| compound | symmetry | system | method | vacancy-induced Δμ_tot [Bohr magnetons] |
|---|---|---|---|---|
| D019 Co3Pt | P63/mmc | neutral Co vacancy | r2SCAN | -1.05 |
| Li5Ni2Fe5O12 | C2 | neutral O vacancy | r²SCAN+U | 2 |